aqueous-phase ligand substitution [Zn(H2O)6]²⁺ + CH3S⁻ → [Zn(CH3S)(H2O)4]⁺ + 2 H2O, ligand, in any protonation state: methanethiolate
functional: r2SCAN-D4/SMD//B3LYP-D4 with 12 explicit outer waters
remark: the same calculation in ωB97M-V/SMD missed its lab check; the method's mean absolute error on like measurements is 1.9 log units; a structure keeps a stray imaginary mode
log10 of the binding constant at 25 °C: 7.4

aqueous-phase conversion of [Ga(H2O)6]³⁺ to [GaCl(H2O)5]²⁺ by coordination of Cl⁻ and loss of H2O
functional: r2SCAN-D4/SMD//B3LYP-D4 with no outer waters
remark: the same calculation in ωB97M-V/SMD missed its lab check; the method's mean absolute error on like measurements is 8.8 log units
log10 of the binding constant at 25 °C: 12.0

the aqueous equilibrium [Cu(H2O)6]²⁺ + C2H3N3 ⇌ [Cu(C2H3N3)(H2O)5]²⁺ + H2O, ligand, in any protonation state: 1,2,4-triazole
functional: ωB97M-V/C-PCM//B3LYP-D4 with no outer waters
remark: the same calculation in ωB97M-V/SMD missed its lab check
log10 of the binding constant at 25 °C: 6.0

reaction [Fe(H2O)6]³⁺ + C2H2O2S²⁻ ⇌ [Fe(C2H2O2S)(H2O)4]⁺ + 2 H2O in aqueous solution, ligand, in any protonation state: thioglycolate
functional: ωB97M-V/SMD//B3LYP-D4 with 12 explicit outer waters
remark: this method missed its lab check; the method's mean absolute error on like measurements is 1.8 log units; a ligand is largely a radical, so the oxidation state is only formal
log10 of the binding constant at 25 °C: 16.9
standard Gibbs energy of reaction at 25 °C: -96.6 kJ/mol

reaction [Mn(H2O)6]³⁺ + HO2⁻ ⇌ [Mn(HO2)(H2O)5]²⁺ + H2O in aqueous solution, ligand, in any protonation state: peroxide
functional: PBE0-D3(BJ)/SMD//B3LYP-D4 with 12 explicit outer waters
remark: the same calculation in ωB97M-V/SMD missed its lab check; the method's mean absolute error on like measurements is 2.2 log units; spin-contaminated
log10 of the binding constant at 25 °C: 14.1

formation of [Ga(C2H8N2)2(H2O)2]³⁺ from [Ga(C2H8N2)(H2O)4]³⁺ and C2H8N2 in aqueous solution with release of 2 H2O, ligand, in any protonation state: ethylenediamine
functional: ωB97M-V/SMD//B3LYP-D4 with 12 explicit outer waters plus a DLPNO-CCSD(T) correction found without them
remark: the same calculation in ωB97M-V/SMD missed its lab check; the method's mean absolute error on like measurements is 2.3 log units; a structure keeps a stray imaginary mode
log10 of the binding constant at 25 °C: 11.0

the aqueous equilibrium [Ni(H2O)6]²⁺ + C6H12NO4⁻ ⇌ [Ni(C6H12NO4)(H2O)2]⁺ + 4 H2O, ligand, in any protonation state: bicinate
functional: r2SCAN-D4/SMD//B3LYP-D4 with 12 explicit outer waters
remark: the same calculation in ωB97M-V/SMD missed its lab check; the method's mean absolute error on like measurements is 1.9 log units
log10 of the binding constant at 25 °C: 12.0

ligand substitution [Al(H2O)6]³⁺ + H2P2O7²⁻ → [Al(H2P2O7)(H2O)5]⁺ + H2O in water, ligand, in any protonation state: pyrophosphate
functional: ωB97M-V/SMD//B3LYP-D4 with 12 explicit outer waters plus a DLPNO-CCSD(T) correction found without them
remark: the same calculation in ωB97M-V/SMD missed its lab check; the method's mean absolute error on like measurements is 2.3 log units
log10 of the binding constant at 25 °C: 2.9

the aqueous equilibrium [Ni(H2O)6]²⁺ + I⁻ ⇌ [NiI(H2O)5]⁺ + H2O
functional: PBE0-D3(BJ)/SMD//B3LYP-D4 with 12 explicit outer waters
remark: the same calculation in ωB97M-V/SMD missed its lab check; the method's mean absolute error on like measurements is 2.2 log units
log10 of the binding constant at 25 °C: -0.9

complex formation step N2H4 + [Ru(H2O)6]³⁺ ⇌ [Ru(N2H4)(H2O)5]³⁺ + H2O in aqueous medium, ligand, in any protonation state: hydrazine
functional: ωB97M-V/SMD//B3LYP-D4 with 12 explicit outer waters
remark: this method missed its lab check; the method's mean absolute error on like measurements is 1.8 log units
log10 of the binding constant at 25 °C: 7.9
standard Gibbs energy of reaction at 25 °C: -45.2 kJ/mol

aqueous-phase conversion of [Bi(H2O)8]³⁺ to [BiCl(H2O)7]²⁺ by coordination of Cl⁻ and loss of H2O
functional: ωB97M-V/C-PCM//B3LYP-D4 with no outer waters
remark: the same calculation in ωB97M-V/SMD missed its lab check
log10 of the binding constant at 25 °C: 14.5

ligand substitution [Co(H2O)6]³⁺ + SO4²⁻ → [Co(SO4)(H2O)5]⁺ + H2O in water, ligand, in any protonation state: sulfate
functional: r2SCAN-D4/SMD//B3LYP-D4 with 12 explicit outer waters
remark: the same calculation in ωB97M-V/SMD missed its lab check; the method's mean absolute error on like measurements is 1.9 log units
log10 of the binding constant at 25 °C: 8.7

the aqueous equilibrium [Ga(H2O)6]³⁺ + C3H3N2⁻ ⇌ [Ga(C3H4N2)(OH)(H2O)4]²⁺ + H2O, ligand, in any protonation state: pyrazole
functional: LC-ωPBE-D3(BJ)/SMD//B3LYP-D4 with no outer waters
remark: the same calculation in ωB97M-V/SMD missed its lab check; the method's mean absolute error on like measurements is 8.8 log units
log10 of the binding constant at 25 °C: 28.3

reaction [TiF3(H2O)3]⁺ + F⁻ ⇌ [TiF4(H2O)2] + H2O in aqueous solution
functional: PBE0-D3(BJ)/SMD//B3LYP-D4 with no outer waters
remark: the same calculation in ωB97M-V/SMD missed its lab check; the method's mean absolute error on like measurements is 8.8 log units
log10 of the binding constant at 25 °C: 26.1

the aqueous equilibrium [Ru(C2H8N2)(H2O)4]³⁺ + C2H8N2 ⇌ [Ru(C2H8N2)2(H2O)2]³⁺ + 2 H2O, ligand, in any protonation state: ethylenediamine
functional: ωB97M-V/C-PCM//B3LYP-D4 with no outer waters
remark: the same calculation in ωB97M-V/SMD missed its lab check
log10 of the binding constant at 25 °C: 27.7

reaction [Ru(H2O)6]³⁺ + C4H4O5²⁻ ⇌ [Ru(C4H4O5)(H2O)4]⁺ + 2 H2O in aqueous solution, ligand, in any protonation state: L-malate
functional: r2SCAN-D4/SMD//B3LYP-D4 with no outer waters
remark: the same calculation in ωB97M-V/SMD missed its lab check; the method's mean absolute error on like measurements is 8.8 log units
log10 of the binding constant at 25 °C: 31.2

conversion of [Pb(H2O)6]²⁺ to dissolved [Pb(HPO4)(H2O)3] in water with uptake of one HPO4²⁻ and loss of 3 H2O, ligand, in any protonation state: phosphate
functional: r2SCAN-D4/SMD//B3LYP-D4 with 12 explicit outer waters
remark: the same calculation in ωB97M-V/SMD missed its lab check; the method's mean absolute error on like measurements is 1.9 log units
log10 of the binding constant at 25 °C: 5.1

reaction [Al(H2O)6]³⁺ + C7H3NO4²⁻ ⇌ [Al(C7H3NO4)(H2O)3]⁺ + 3 H2O in aqueous solution, ligand, in any protonation state: dipicolinate
functional: PBE0-D3(BJ)/SMD//B3LYP-D4 with 12 explicit outer waters
remark: the same calculation in ωB97M-V/SMD missed its lab check; the method's mean absolute error on like measurements is 2.2 log units; a structure keeps a stray imaginary mode
log10 of the binding constant at 25 °C: 14.6

the aqueous equilibrium [Fe(H2O)6]²⁺ + C6H4O2²⁻ ⇌ [Fe(C6H4O2)(H2O)4] + 2 H2O, ligand, in any protonation state: catecholate
functional: LC-ωPBE-D3(BJ)/SMD//B3LYP-D4 with no outer waters
remark: the same calculation in ωB97M-V/SMD missed its lab check; the method's mean absolute error on like measurements is 8.8 log units
log10 of the binding constant at 25 °C: 24.8

the aqueous equilibrium [In(H2O)6]³⁺ + C2H3N4⁻ ⇌ [In(C2H4N4)(OH)(H2O)4]²⁺ + H2O, ligand, in any protonation state: 3-amino-1,2,4-triazole
functional: LC-ωPBE-D3(BJ)/SMD//B3LYP-D4 with no outer waters
remark: the same calculation in ωB97M-V/SMD missed its lab check; the method's mean absolute error on like measurements is 8.8 log units
log10 of the binding constant at 25 °C: 23.8

reaction [CuF(H2O)5]⁺ + F⁻ ⇌ [CuF2(H2O)4] + H2O in aqueous solution
functional: ωB97M-V/SMD//B3LYP-D4 with 12 explicit outer waters
remark: this method missed its lab check; the method's mean absolute error on like measurements is 1.8 log units; a structure keeps a stray imaginary mode
log10 of the binding constant at 25 °C: -1.0
standard Gibbs energy of reaction at 25 °C: 5.5 kJ/mol

the aqueous equilibrium [Ga(H2O)6]³⁺ + C2F3O2⁻ ⇌ [Ga(C2F3O2)(H2O)5]²⁺ + H2O, ligand, in any protonation state: trifluoroacetate
functional: PBE0-D3(BJ)/SMD//B3LYP-D4 with no outer waters
remark: the same calculation in ωB97M-V/SMD missed its lab check; the method's mean absolute error on like measurements is 8.8 log units
log10 of the binding constant at 25 °C: 6.5

[Ga(C2H3O2)(H2O)5]²⁺ + C2H3O2⁻ = [Ga(C2H3O2)2(H2O)4]⁺ + H2O (aqueous), ligand, in any protonation state: acetate
functional: PBE0-D3(BJ)/SMD//B3LYP-D4 with no outer waters
remark: the same calculation in ωB97M-V/SMD missed its lab check; the method's mean absolute error on like measurements is 8.8 log units
log10 of the binding constant at 25 °C: 12.2

reaction [Bi(H2O)8]³⁺ + CH2N5⁻ ⇌ [Bi(CH3N5)(OH)(H2O)4]²⁺ + 3 H2O in aqueous solution, ligand, in any protonation state: 5-aminotetrazolate
functional: ωB97M-V/SMD//B3LYP-D4 with 12 explicit outer waters
remark: this method missed its lab check; the method's mean absolute error on like measurements is 1.8 log units
log10 of the binding constant at 25 °C: 4.3
standard Gibbs energy of reaction at 25 °C: -24.4 kJ/mol

ligand substitution [Cu(H2O)4]⁺ + NO3⁻ → [Cu(NO3)(H2O)3] + H2O in aqueous solution, ligand, in any protonation state: nitrate
functional: r2SCAN-D4/SMD//B3LYP-D4 with no outer waters
remark: the same calculation in ωB97M-V/SMD missed its lab check; the method's mean absolute error on like measurements is 8.8 log units
log10 of the binding constant at 25 °C: 2.3

equilibrium in water between reactants [Cu(H2O)4]⁺ + NH2OH and products [Cu(NH2OH)(H2O)3]⁺ + H2O, ligand, in any protonation state: hydroxylamine
functional: r2SCAN-D4/SMD//B3LYP-D4 with 12 explicit outer waters
remark: the same calculation in ωB97M-V/SMD missed its lab check; the method's mean absolute error on like measurements is 1.9 log units
log10 of the binding constant at 25 °C: 6.5

inner-sphere complexation of [MoF(H2O)5]²⁺ with F⁻ in water to give [MoF2(H2O)4]⁺ and H2O
functional: PBE0-D3(BJ)/SMD//B3LYP-D4 with 12 explicit outer waters
remark: the same calculation in ωB97M-V/SMD missed its lab check; the method's mean absolute error on like measurements is 2.2 log units
log10 of the binding constant at 25 °C: 2.7

the aqueous equilibrium [Zn(H2O)6]²⁺ + C3H4N2 ⇌ [Zn(C3H4N2)(H2O)5]²⁺ + H2O, ligand, in any protonation state: pyrazole
functional: LC-ωPBE-D3(BJ)/SMD//B3LYP-D4 with no outer waters
remark: the same calculation in ωB97M-V/SMD missed its lab check; the method's mean absolute error on like measurements is 8.8 log units
log10 of the binding constant at 25 °C: 2.8

[Cd(H2O)7]²⁺ + C2H3O2⁻ = [Cd(C2H3O2)(H2O)6]⁺ + H2O (aqueous), ligand, in any protonation state: acetate
functional: ωB97M-V/SMD//B3LYP-D4 with no outer waters
remark: this method missed its lab check; the method's mean absolute error on like measurements is 8.1 log units
log10 of the binding constant at 25 °C: 4.7
standard Gibbs energy of reaction at 25 °C: -27.0 kJ/mol

reaction [Au(H2O)2]⁺ + Cl⁻ ⇌ [AuCl(H2O)] + H2O in aqueous solution
functional: r2SCAN-D4/SMD//B3LYP-D4 with no outer waters
remark: the same calculation in ωB97M-V/SMD missed its lab check; the method's mean absolute error on like measurements is 8.8 log units
log10 of the binding constant at 25 °C: 19.7

formation of dissolved [Mg(C4H4O6)(H2O)5] from [Mg(H2O)6]²⁺ and C4H4O6²⁻ in water with release of H2O, ligand, in any protonation state: L-tartrate
functional: ωB97M-V/SMD//B3LYP-D4 with no outer waters
remark: this method missed its lab check; the method's mean absolute error on like measurements is 8.1 log units
log10 of the binding constant at 25 °C: 7.2
standard Gibbs energy of reaction at 25 °C: -41.3 kJ/mol

reaction [Ce(HO2)(H2O)7]³⁺ + HO2⁻ ⇌ [Ce(HO2)2(H2O)5]²⁺ + 2 H2O in aqueous solution, ligand, in any protonation state: peroxide
functional: PBE0-D3(BJ)/SMD//B3LYP-D4 with no outer waters
remark: the same calculation in ωB97M-V/SMD missed its lab check; the method's mean absolute error on like measurements is 8.8 log units
log10 of the binding constant at 25 °C: 23.1